Simulation summary

Crystal; Space group; Case; Functional; Calculated smallest valence-to-conduction band gap at the same k-point [eV]
trigonal GaGeO3; P-31m, No. 162; under uniaxial strain of -3.6% in the [11-20] direction, other dimensions fixed; LDA; 3.193